We ran DFT (PBE) on TiMo8Pt (space group P2/m) (no spin) and found that its atomic volume is 15.8 Å³ per atom.
We ran DFT (r2SCAN) on CoCrVO7 (space group P1) and found that its formation enthalpy is -1.84 eV per atom.
We ran DFT (r2SCAN) on Li7U2N6 (space group Cmmm) and found that its formation enthalpy is -1.02 eV per atom.
We ran a study of an altermagnet's splitting in HSE06 (with r2SCAN's k-mesh correction) on Mn2OCl2 (space group Fdd2) (remark: from a coarse k-mesh) and found that its average altermagnetic splitting ⟨ΔE⟩ from HSE06 is 0.096 eV.
We ran r2SCAN+U on SrTi2O4 (space group Cmcm) and found that its maximum local moment m_max is 0.65 μB, its magnetisation μ0M is 0.00 T and its E(lowest non-FM order) − E(FM) is -93 meV per magnetic atom.
When Hf3AuO (space group Pm-3m) is calculated with DFT (PBE), the atomic volume is 17.1 Å³ per atom.
When Ru2ZrIn (space group Fm-3m) is calculated with DFT (PBEsol), the ρ is 10.31 g/cm³ and the DOS at EF is 1.06 per eV per atom.
We ran DFT (r2SCAN) on MnPt2Be (space group P4/mmm) and found that its ρ is 14.51 g/cm³, its energy above the convex hull of competing phases is -2 meV atom⁻¹, its cohesive energy (E_coh) is 5.38 eV per atom and its DOS at EF is 0.16 per eV per atom.
When perovskite YGaO3 (space group Pnma) (no spin) is calculated with DFT (r2SCAN), the rigidity modulus is 94 GPa and the Young's modulus of elasticity is 245 GPa.
When Cs2PdF6 (space group Fm-3m) is calculated with r2SCAN+rVV10, the magnetic moment is 0.00 μB per atom.
When Cs3TlPoS (space group Pmn2_1) is calculated with optB86b-vdW, the atomic volume is 43.4 Å³ per atom.
When SrRhH7 (space group C2) is calculated with DFT (r2SCAN), the formation enthalpy is -0.34 eV per atom.